Computed values

r²SCAN+rVV10 run on Mo(NtBu)2(NMe2)2 adsorbed on amorphous SiO2 with 4.1 OH per nm², adsorbed without dissociation, 0.34/nm² (remark: this method missed its lab check; one small patch, and a learned potential made the glass; the surface is metastable, as it has a lower form; at best metastable, as a reacted form is lower in r2SCAN+rVV10) finished: adsorption energy (negative if bound) = -1.36 eV